DFT-PBEsol predicts that the (001) surface of rutile HfO2 [P42/mnm] (8.0 Å film) has a valence band maximum below the vacuum level of 5.24 eV.